Calculated properties

TlYO3 (space group R32); PBEsol; bulk modulus B0: 137 GPa
Ta (space group Im-3m); SCAN; bulk modulus B0: 212 GPa; vs expt.: bulk modulus = 194 GPa (bcc, ultrasonic)
GaCuSSe (space group Pmm2); PET-OMAD-S+D3(BJ) (machine-learned potential); bulk modulus B0: 82 GPa
BaLaTi2O6 (space group Fm-3m); SevenNet-0 (machine-learned potential); bulk modulus B0: 159 GPa
ScSn3Si4 (space group Pm-3m); PBE; bulk modulus B0: 67 GPa
Sn2InAg9 (space group P-6m2); PET-OMat-S (machine-learned potential); bulk modulus B0: 71 GPa
Mo3Ni (space group Pm-3m); PBEsol; bulk modulus B0: 263 GPa
CdSe (space group P63/mmc); LDA; bulk modulus B0: 70 GPa; vs expt.: CdSe (wurtzite, P63mc): bulk modulus = 53.7 GPa
Be3Cd3S4Se2 (space group P3m1); PET-OMAD-S (machine-learned potential); bulk modulus B0: 65 GPa
BiInAg7Au (space group Pm); MACE-MPA-0 (machine-learned potential); bulk modulus B0: 55 GPa
Co5Pd3Si8 (space group Cm); MACE-MPA-0 (machine-learned potential); bulk modulus B0: 171 GPa
HgCd2S2Se (space group P3m1); PET-OMAD-S (machine-learned potential); bulk modulus B0: 56 GPa
PtFeGe2 (space group P2_1); PET-OMat-S (machine-learned potential); bulk modulus B0: 117 GPa
TiHfSr2O6 (space group Amm2); MACE-MPA-0 (machine-learned potential); bulk modulus B0: 134 GPa
EuPtAlGe2 (space group Imm2); MACE-MPA-0 (machine-learned potential); bulk modulus B0: 84 GPa
AlIn2N3 (space group I-4m2); MACE-MPA-0 (machine-learned potential); bulk modulus B0: 137 GPa
In (space group I4/mmm); PBE+D3; bulk modulus B0: 39 GPa; vs expt.: bulk modulus = 41.1 GPa (tetragonal, 298 K)
Ge9Si5 (space group R3m); MACE-MPA-0 (machine-learned potential); bulk modulus B0: 76 GPa
rock-salt BaS (space group Fm-3m); PBEsol; bulk modulus B0: 47 GPa; vs expt.: bulk modulus = 55.1 GPa (powder, isothermal, pressure derivative assumed 5.5, static compression)
AlGaN2 (space group P3m1); PW91; bulk modulus B0: 178 GPa
Mo (space group Im-3m); PBEsol; bulk modulus B0: 278 GPa; vs expt.: bulk modulus = 264 GPa (bcc)
SnMoS2Te2 (space group Imm2); SevenNet-l3i5 (machine-learned potential); bulk modulus B0: 16 GPa
PbSi (space group F-43m); PBE; bulk modulus B0: 41 GPa
Mn2SnTiO6 (space group R3); MACE-MPA-0 (machine-learned potential); bulk modulus B0: 163 GPa